Calculated properties

a shorted capacitor of wurtzite Zn0.67Mg0.33O (0001) between Ti-ended TiB2(0001) electrodes, 8 cation planes thick, ordered alloy with zigzag chains of the rarer cation, AlB2-type TiB2 strained to fit the film, single domain, planes counted from the interface that the polarization points away from
functional: r2SCAN+rVV10
remark: not checked against measurements; the electrode is strained by up to 7.3%; an interface reacted
mean cation Bader charge in cation plane 1: 1.01 e
mean cation Bader charge in cation plane 2: 1.37 e
mean cation Bader charge in cation plane 3: 1.39 e
mean cation Bader charge in cation plane 4: 1.40 e
mean cation Bader charge in cation plane 5: 1.40 e
mean cation Bader charge in cation plane 6: 1.40 e

m-HfO2, C substituting for O complexed with Sn substituting for Hf (CO–SnHf), charge +2, on the O site with 3 Hf at 2.04 to 2.14 Å, atom: Sn with 2 O at 2.02 to 2.13 Å and 1 C at 2.09 Å, part of the defect
functional: r2SCAN ΔSCF
remark: such values missed their lab check, which had only other elements
core-level Sn 3d binding-energy shift (relative to Sn on Hf's site at charge 0): -0.46 eV
initial-state part of the Sn 3d shift (relative to Sn on Hf's site at charge 0): -0.08 eV
final-state (screening) part of the Sn 3d shift (relative to Sn on Hf's site at charge 0): -0.38 eV

SiCl3N(C(CH3)(NCH(CH3)2))(CH(CH3)2) adsorbed on Ni/Si-terminated NiSi(010) (axes b < a < c)
functional: detailed balance with unit sticking on optB88-vdW//rev-vdW-DF2
remark: the same calculation in rev-vdW-DF2 missed its lab check on binding energies; a lower, chelated state may have been missed
log10 of the desorption rate constant in s⁻¹ (200 °C): 4.9
log10 of the desorption rate constant in s⁻¹ (300 °C): 7.6
log10 of the desorption rate constant in s⁻¹ (400 °C): 9.4

AlAs (space group F-43m, no. 216), Al recoil, PKA bonded to 4 As, 144-atom supercell, T = 0 K, recoil about 3° off [100] and 53° from the direction to a bonded neighbor, impact parameter 1.8 Å with the As atom 4.3 Å ahead, single trajectory at a PKA energy of 24.8 eV
functional: r2SCAN molecular dynamics
kinetic energy of the struck atom (at 36.62 fs): 6.08 eV
kinetic energy of the struck atom (at 53.39 fs): 0.13 eV
kinetic energy of the struck atom (at 81 fs): 0.34 eV
kinetic energy of the struck atom (at 123.14 fs): 0.66 eV
kinetic energy of the struck atom (at 180.36 fs): 0.60 eV
kinetic energy of the struck atom (at 272.59 fs): 0.43 eV

the gas-phase ligand exchange Ni(CH2CHCH2)2 + Ga(CH3)3 → Ni(CH2CHCH2)(CH3) + Ga(CH2CHCH2)(CH3)2
functional: collision-limit rate theory on ωB97M-V//ωB97X-D3(BJ)
remark: not checked against measurements; no saddle was found, and the real rate may be far lower
log10 of an upper bound on the reaction probability per collision (100 °C, high-pressure limit): -18.0
log10 of an upper bound on the reaction probability per collision (200 °C, high-pressure limit): -13.7
log10 of an upper bound on the reaction probability per collision (300 °C, high-pressure limit): -11.0
log10 of an upper bound on the reaction probability per collision (400 °C, high-pressure limit): -9.0

bare (111)-oriented gold surface, C atom (in C2H6Al; bonded to 3 H and Al; one of 2 alike) of the adsorbed product of the step AlMe3 → AlMe2* + Me*, at a coverage of 0.86/nm²
functional: PBEsol ΔSCF on r2SCAN+rVV10 geometries
remark: its lab check passed, but had no case like this; the real surface's full reconstruction is left out; the product may have lower forms
core-level C 1s binding energy (from the Fermi level, calibrated to one measured line): 282.81 eV

C2H4 on the Si(100)-(2×1):F surface, one F on every dimer atom, coverage 0.85 per nm², reacted: 2 of its C on 1 Si, inserted into a surface bond, and in the surface 1 Si-Si bond opened
functional: HSE06-D3//r2SCAN+rVV10
remark: not checked against measurements; other products may be lower
reactive adsorption energy from the gas (negative if exothermic): -1.85 eV

HCOOH* → HCO* + OH* on CH2CHCHCH2-precovered Ru(0001) (2.0 CH2CHCHCH2/nm²), A = 1.02 nm²
functional: harmonic transition-state theory on RPBE//rev-vdW-DF2
log10 of the forward rate constant in s⁻¹ (200 °C): 6.5
log10 of the forward rate constant in s⁻¹ (300 °C): 7.6
log10 of the forward rate constant in s⁻¹ (400 °C): 8.3

amorphous indium gallium oxide with an atomic In:Ga ratio of 1:5, Ga atom (bonded to 5 O at 1.88 to 1.98 Å), quenched structure 5, no defects
functional: LAK on r2SCAN geometries
remark: such values missed their lab check; a learned potential made the glass
quadrupole coupling C_Q of ⁷¹Ga: 22.7 MHz

reaction Si(OSiH3)2F-OSiH3 + CH3COOH (aq, Si-O cleavage, SiO2 cluster model), 3 additional explicit waters, etchant concentration 1 mol/L, associative mechanism, alternative to the lowest-energy path located
functional: ωB97M-V/C-PCM//B3LYP-D4
remark: this method missed its lab check
Gibbs energy barrier at 25 °C (largest rise from the reactants or any minimum reached first): 80.9 kJ/mol

reaction Rh(hfac)(CO)2* → Rh(CO)2* + hfac* on Rh(111) precovered with 2.5 I per nm², 1.57 nm² cell, hfac: hexafluoroacetylacetonate
functional: rev-vdW-DF2
remark: this method puts whole depositions too far uphill; a ligand is bound by another atom than usual
reaction energy (each species adsorbed separately): -0.04 eV

the reaction Co(iPr-dad)2(g) + 2/3 Si3H8(g) → CoSi2(s) + 4 CH3CCH(g) + 4 HCN(g) + 26/3 H2(g), iPr-dad: 1,4-diisopropyl-1,4-diazabutadiene
functional: ωB97M(2) with measured sublimation enthalpies and rev-vdW-DF2's formation energy of the solid
remark: the same calculation in ωB97M-V missed its lab check
reaction enthalpy at 298 K: 11.67 eV

gaseous Cu(NEt2), name: (diethylamido)copper
functional: binary-encounter-Bethe (BEB) theory on G0W0 levels//ωB97X-D3(BJ)
remark: not checked against measurements
electron-impact ionization rate coefficient (Maxwellian electrons, kT = 2 eV): 9.5e-16 m³/s
electron-impact ionization rate coefficient (Maxwellian electrons, kT = 3 eV): 5.5e-15 m³/s
electron-impact ionization rate coefficient (Maxwellian electrons, kT = 5 eV): 2.9e-14 m³/s
electron-impact ionization rate coefficient (Maxwellian electrons, kT = 10 eV): 1.4e-13 m³/s

Ir(CH2CCH2) on IrSi(011) (axes b < a < c), Si termination, precovered with 16.5 Si per nm², A = 1.57 nm²
functional: rev-vdW-DF2
remark: this method missed its lab check on clean surfaces; the surface itself rearranges
formation energy (against Ir(s), CH4(g) and H2(g)): 2.34 eV
change in adsorption energy from the clean surface (positive if weaker): -1.09 eV

orthorhombic Hf0.5Zr0.5O2(100) slab supported on non-crystalline SiO2, Hf atom (bonded to 6 O at 2.06 to 2.30 Å; 2.1 Å from the defect's centre; 4.0 Å into the orthorhombic Hf0.5Zr0.5O2 from the interface) at an O vacancy (charge -2; 4.5 Å into the orthorhombic Hf0.5Zr0.5O2 from the interface) in a stack
functional: PBEsol ΔSCF on HSE06 geometries
remark: atoms' shifts narrowly missed their lab check; one small model of the interface; the alloy is an ordered stand-in; the frozen core made Hf's shifts 21% too large in test molecules
core-level Hf 4f binding-energy shift (relative to the mean line inside the orthorhombic Hf0.5Zr0.5O2 without the defect): -0.93 eV
initial-state part of the Hf 4f shift (relative to the mean line inside the orthorhombic Hf0.5Zr0.5O2 without the defect): -0.36 eV
final-state (screening) part of the Hf 4f shift (relative to the mean line inside the orthorhombic Hf0.5Zr0.5O2 without the defect): -0.57 eV

CuCl(110), ligand transfer Cl* + Zn(C2H5)2 → C2H5* + ZnCl(C2H5), which hands C2H5 to a top Cu atom (originally bonded to 3 Cl), 1.60 nm² cell
functional: rev-vdW-DF2//r2SCAN+rVV10
remark: not checked against measurements; other bonds change too; the product has a lower form; the whole slab distorted, so it may not be the real surface
reaction energy (from the separated reactants to the separated products): 0.58 eV
desorption energy of the gaseous product: 0.74 eV

Ir(acac)(CO)2* → Ir(CH3C(O)CC(CH3)O)(CO)2* + H* on Ir(111) with an Zn precoverage of 15.5 per nm², 1.61 nm² cell, acac: acetylacetonate
functional: harmonic transition-state theory on rev-vdW-DF2
remark: this method missed its lab check on clean surfaces' barriers; may be too fast, as any rise to the separated fragments isn't counted
log10 of the forward rate constant in s⁻¹ (200 °C): -15.9
log10 of the forward rate constant in s⁻¹ (300 °C): -11.0
log10 of the forward rate constant in s⁻¹ (400 °C): -7.6
log10 of the reaction probability per collision from the gas (300 °C): -21.6

amorphous In-Ga-Zn oxide (In:Ga:Zn = 5:1:6), In atom (bonded to 6 O; 3.92 Å from the defect) at an O vacancy holding two H (charge +2; as one H on metal and a hydroxyl; the missing O was bonded to 4 Zn; nearest metals Zn at 1.9 Å, Zn at 1.9 Å, Zn at 2.0 Å, Zn at 2.0 Å and Ga at 3.6 Å)
functional: HSE06 on r2SCAN geometries
remark: such values missed their lab check, which had only other elements; a learned potential made the glass
quadrupole coupling C_Q of ¹¹⁵In: 238 MHz

W (space group Im-3m), Ar trapped at a vacancy
functional: PBEsol on rescaled r2SCAN geometries
remark: not checked against measurements; the small cell strains the interstitial, raising its energy
log10 of the vacancies per host atom needed to trap half of the Ar (100 °C): -121.5
log10 of the vacancies per host atom needed to trap half of the Ar (400 °C): -67.6
log10 of the vacancies per host atom needed to trap half of the Ar (800 °C): -42.6

N3≡Si• + SH near the polar-face Si3N4/GaN interface, depth 5.1 Å in a-Si3N4 from interface 2 with the N face (000-1) of GaN
functional: DFT-HSE06
remark: one site in one model
net spin moment (charge state 0): 0.00 μB

sixfold-coordinated site on the α-AlF3 (01-12) surface, ligand transfer F* + Ga(CH3)3 → CH3* + GaF(CH3)2, which hands CH3 to a top Al atom (originally bonded to 6 F), cell area 1.92 nm²
functional: RPBE//r2SCAN+rVV10
remark: r2SCAN+rVV10 missed its lab check on barriers; a higher saddle may lie on the way; the barrier may be largely the molecule's release from another site; the saddle may be that of another motion
activation barrier (from the adsorbed state): 1.29 eV
transition-state energy (relative to the separated reactants): 1.08 eV
reverse barrier (from the adsorbed products): 1.52 eV

the gas-phase protolysis ScCp2Cl + CH3OH → Sc(CH3O)CpCl + CpH
functional: transition-state theory with Eckart tunneling on r2SCAN-D4//ωB97X-D3(BJ)
remark: the same calculation in ωB97M-V missed its lab check on rates
log10 of the rate constant in cm³ molecule⁻¹ s⁻¹ (100 °C, high-pressure limit): -16.2
log10 of the rate constant in cm³ molecule⁻¹ s⁻¹ (200 °C, high-pressure limit): -15.9
log10 of the rate constant in cm³ molecule⁻¹ s⁻¹ (300 °C, high-pressure limit): -15.7
log10 of the rate constant in cm³ molecule⁻¹ s⁻¹ (400 °C, high-pressure limit): -15.6

ZB InP, Ni substituting for In (NiIn), total magnetization (μB): 3 for q = 0, 2 for q = -1
functional: HISS
mass-weighted displacement ΔQ between the charge states (0/-1): 2.18 amu^½ Å
largest displacement of an atom between the charge states (0/-1): 0.13 Å

In-substitutional Re in freestanding ML InSe
functional: rev-vdW-DF2
remark: not checked against measurements
formation energy when neutral (from hcp Re and solid In): 3.88 eV

reaction RuCl4* + H* → RuCl3* + HCl* on Ru/Si-terminated CsCl-type RuSi(110) precovered with 12.3 H per nm², A = 0.97 nm²
functional: RPBE//rev-vdW-DF2
remark: the surface itself rearranges; the layer rearranges into a higher form than its reference, and a lower one may exist
activation barrier from the separately adsorbed reactants: 0.08 eV

gas-phase dissociative ionization e⁻ + Ga(NH2)(NHtBu)2 → Ga(NH2)(NHtBu) + NHtBu⁺ (rearranged) + 2 e⁻
functional: B2GP-PLYP-D3(BJ)//ωB97X-D3(BJ)
remark: not checked against measurements
thermochemical threshold energy at 0 K: 8.52 eV

gaseous InMe(vinyl), name: methyl(vinyl)indium
functional: G0W0@ωB97X-D3(BJ)//ωB97X-D3(BJ)
remark: not checked against measurements
binding energy of occupied level 1 (counted from the highest, with levels of like energy grouped): 7.1 eV
binding energy of occupied level 2 (counted from the highest, with levels of like energy grouped): 9.1 eV
binding energy of occupied level 3 (counted from the highest, with levels of like energy grouped): 9.6 eV
binding energy of occupied level 4 (counted from the highest, with levels of like energy grouped): 10.1 eV
binding energy of occupied level 5 (counted from the highest, with levels of like energy grouped): 11.9 eV
binding energy of occupied level 6 (counted from the highest, with levels of like energy grouped): 12.5 eV

a-In–Ga–Zn–O with cation ratio In:Ga:Zn = 3:1:1, O atom (bonded to 2 In and 2 Zn; 3.15 Å from the defect) at interstitial H (charge -1; as H on metal; nearest metals In at 1.8 Å, In at 2.0 Å, Ga at 3.2 Å, Zn at 3.3 Å and Ga at 3.5 Å)
functional: LAK on r2SCAN geometries
remark: such values missed their lab check; a learned potential made the glass; usually not the lowest form at this charge
quadrupole coupling C_Q of ¹⁷O: 2.51 MHz

CuAu-I ordered In0.5Ga0.5As (space group P-4m2, no. 115), As on the Ga site (AsGa), total magnetization (μB): 1 for q = +1, 0 for q = 0
functional: DFT-HSE06
remark: such energies were too low in their lab check
vertical photoionization energy (electron release from charge 0): 0.19 eV
vertical emission energy if radiative (hole capture at charge 0): 0.44 eV

cleavage of the Ti–N bond in TiF3-NH2 by HO2⁻ in aqueous solution, the O-O bond of the attacking HO2⁻ staying whole, TiF3-NH2 modelling oxidized Ti nitride surfaces, plus 3 explicit H2O, etchant conc. 1 M, route beginning with attachment of the incoming group to the metal
functional: B3LYP-D4/C-PCM
remark: this method missed its lab check; the metal has fewer neighbors than in many solids, so may react far more easily than its film; the metal may hold too few waters; ωB97M-V's barriers on metals are below measured ones
Gibbs energy rise at 25 °C (between the two points that set ωB97M-V's barrier): 40.7 kJ/mol

cleavage of the Ge–O bond by H3PO4 in water for the Ge(SiH3)3-OH cluster model of SiGe, 3 additional explicit waters, etchant concentration 1 mol/L, associative mechanism, alternative to the lowest-energy path located
functional: ωB97M-V/C-PCM//B3LYP-D4
remark: this method missed its lab check; rough, as a constrained structure stands in for a saddle
Gibbs energy barrier at 25 °C (largest rise from the reactants or any minimum reached first): 56.9 kJ/mol

amorphous In-Zn oxide (In:Zn = 1:1), O atom (bonded to 2 In and 2 Zn; 1.84 Å from the defect) at interstitial H (charge +1; as a hydroxyl; nearest metals In at 2.4 Å, Zn at 2.4 Å, In at 2.7 Å, Zn at 2.7 Å and In at 2.7 Å)
functional: DFT-r2SCAN
remark: not checked against measurements; a learned potential made the glass; without the cell's charged background, about 0.2 eV higher per unit of positive charge; with the core hole its sign may differ
initial-state O 1s binding-energy shift (relative to its element's mean in the defect-free film): -0.38 eV
initial-state O 1s binding-energy shift (relative to the same atom without the defect): 0.21 eV